Q: What does LDA give for the (010) surface of Bi2InS4I [C2/m] (5.9 Å film)?
A: The VBM depth below vacuum is 5.48 eV.

Q: What does rVV10 give for a slab model of the (11-20) surface of MgHgI2 (around 8 Å in thickness, indices relative to the ordered structure's axes)?
A: The VBM depth below vacuum is 5.26 eV.

Q: What does r2SCAN give for the (001) facet of Sr2Sn [Pnma, #62] (film 15.0 angstroms in thickness)?
A: The VBM depth below vacuum is 2.61 eV.

Q: What does vdW-DF-C09 give for a phosphorus atom occupying a sulfur lattice site (PS) (next to 1 Cr and 2 In) in a sheet of InCrS3 (1 in every 12 substituted) (remark: doubtful)?
A: The VBM depth below vacuum is 5.85 eV.

Task: estimate the HSE03 result for the (11-20) facet of GaAlP2 [R-3m, #166] (film 9.6 angstroms in thickness).
Answer: VBM depth below vacuum 5.47 eV

Q: What does HSE06 give for the (001) facet of Rb2CaBr4 [C2/m, #12] (film 8.1 angstroms in thickness)?
A: The VBM depth below vacuum is 6.36 eV.

Task: estimate the r2SCAN result for the (001) facet of MgV4S8 [F-43m, #216] (film 9.7 angstroms in thickness).
Answer: VBM depth below vacuum 5.95 eV

Q: What does LDA give for the (100) facet of In2GaPSb2 [I-4m2, #119] (film 6.6 angstroms in thickness)?
A: The VBM depth below vacuum is 4.69 eV.